[LDA] Cu₂HgSnTe₄ (I4̄2m, no. 121), Pb incorporated on the Sn sublattice, 1 out of 4 (remark: doubtful: it includes the strain energy of another functional's geometry): substitution energy = 0.4 eV
[LDA] Fe3Al5 (P4/mmm): calculated band gap = 0.0 eV
[PBEsol] Sc2FeSiSn (C2/m): density of states within about 0.4 eV of the Fermi level = 0.681 states/eV per atom
[r2SCAN] LaPbO₂Cl(010) (P2₁/m, no. 11), 8.2 Å thin film: electron affinity = 1.7 eV
[PBEsol] PdNi5 (P-6m2): bulk modulus = 219 GPa
[HSE06] LaRuSn₃(100) (I4mm, no. 107), 7.1 Å thin film: density of states within about 0.2 eV of the Fermi level = 0.514 states/eV per atom
[r2SCAN+SOC] Ta₇VC₈ (P1̄, no. 2), neutral C-site vacancy (site 3 of 4), supercell size: 32 atoms: density of states within about 0.4 eV of the Fermi level = 0.348 states/eV per atom
[HSE06+D3(BJ)] Ca₂HFCl₂ (P4̄m2, no. 115): bulk modulus = 57 GPa
[r2SCAN] InGa5As4Sb2 (P3m1), neutral As-on-Ga antisite (site 2 of 5), 36-atom cell (remark: doubtful): net spin moment of the cell = 0.250 μB, largest spin moment on one atom = 0.062 μB
[r2SCAN-L] ZrNiCuZn (F4̄3m, no. 216): density of states within about 0.4 eV of the Fermi level = 0.690 states/eV per atom
[SG4] Ba₃SrPt₃(112̄0) (R3̄, no. 148), 9.3 Å thin film (remark: doubtful: it includes the strain energy of another functional's geometry): surface energy = 0.6 J/m2
[rVV10] Ti₄P₃ (I4̄3d, no. 220), neutral P self-interstitial, supercell of 28 atoms, under phosphorus-rich conditions: formation energy = 4.1 eV
[PBEsol] Ti₄Ir₃, (101̄0) slab, about 13 Å thick, with hafnium in place of the outermost titanium: calculated band gap = 0.0 eV
[GAM] ZrWO₄ (I4₁/amd, no. 141), Nb incorporated on the Zr sublattice, 1 out of 4: density of states within about 0.4 eV of the Fermi level = 0.870 states/eV per atom
[r2SCAN+D3(BJ)] Ti₂VSn₂S₁₀ (C2/m, no. 12): volume = 21 Å³/atom
[HISS] titanium orthosilicate(001) (P2₁/c, no. 14), 9.5 Å thin film: calculated band gap = 4.6 eV
[r2SCAN] V2Al3 (P4/m): density of states within about 0.4 eV of the Fermi level = 0.633 states/eV per atom
[r2SCAN] Hf₂CSn(112̄0) (R3m, no. 160), 6.6 Å thin film: density of states within about 0.2 eV of the Fermi level = 0.679 states/eV per atom
[PBEsol] TaW₆ (R3̄, no. 148): density of states within about 0.2 eV of the Fermi level = 0.368 states/eV per atom
[PBEsol] La2RuIr3 (P63/mmc): formation energy = -0.5 eV/atom
[MACE-MPA-0 (machine-learned potential)] akimotoite (magnesium metasilicate) (R3̄, no. 148), Au incorporated on the Si sublattice, 1 out of 8 (remark: doubtful): substitution energy = 9.7 eV
[PBEsol] Zr6CO (R32): density of states within about 0.4 eV of the Fermi level = 0.800 states/eV per atom
[r2SCAN+D4+SOC] In₂Ga₃As₂Sb₃(100) (Imm2, no. 44), 4.3 Å thin film (remark: doubtful: it includes the strain energy of another functional's geometry): surface energy = 0.5 J/m2
[PET-MAD-S 1.6 (machine-learned potential)] Sr2CaPt6PdB2 (P-1), neutral Pt-on-B antisite, 36-atom cell, from the pure elements: formation energy = 3.6 eV
[PBEsol] silver nitrate(001) (P2₁2₁2, no. 18), 20.4 Å thin film: calculated smallest direct gap = 1.933 eV
[PBE0] In₇PAs₄Sb₂ (P1, no. 1) (remark: doubtful): calculated widest gap near the Fermi level = 0.207 eV, calculated gap between filled and empty levels = 0.207 eV
[r2SCAN] ordered HgS₀.₅Te₀.₅ (I4̄2d, no. 122): lattice constant a = 6.259 Å, lattice constant c = 12.43 Å
[PBEsol] ScHfCu(110) (I4mm, no. 107), 8.9 Å thin film: density of states within about 0.2 eV of the Fermi level = 1.012 states/eV per atom
[HSEsol] AuAg₄In(112̄0) (P3m1, no. 156), 4.4 Å thin film (remark: doubtful): work function = 4.6 eV
[HSE06] CV2, (110) film, about 7 Å thick, with Ti for the outermost V: calculated band gap = 0.0 eV
[LDA] MgYAl₄ (Immm, no. 71): density of states within about 0.2 eV of the Fermi level = 0.360 states/eV per atom
[HSE06] NaAgC₂ (P4/mmm, no. 123): calculated band gap = 2.1 eV